Computed values

potassium bismuth disulfide (P-3m1); HSE06 hybrid DFT; energy of formation -0.78 eV/atom
IrRh2Zn (I-4m2), (100) surface, 3.8 Å film; TM; computed band gap 0.00 eV
MoVSeTe3 (C2/m), 2D sheet, layer count 3; r2SCAN+rVV10 (remark: doubtful); work function 5.36 eV
FeAl2 intermetallic (P4/mmm), point defect Cu(Fe), 1 out of 8; r2SCAN meta-GGA; density of states within about 0.4 eV of the Fermi level 0.347 states/eV per atom; spin polarisation near the Fermi level -1.89 %; net spin moment of the cell 8.615 μB; largest spin moment on one atom 1.858 μB